1. CeLi2In (space group P4/mmm), P4/mmm order with 67% unlike pairs: MS-PBEl density of states within about 0.4 eV of the Fermi level 1.125 states/eV per atom, spin polarisation near the Fermi level 42.07 %, largest spin moment on one atom 1.018 μB
2. AlPS2 (space group P2/c): r2SCAN formation energy -0.4 eV/atom
3. BeCu2SiSe4 (space group Fmm2, #42): B1WC calculated band gap 1.7 eV
4. BeZnSeTe (space group P222_1, #17): HSE06 calculated band gap 2.4 eV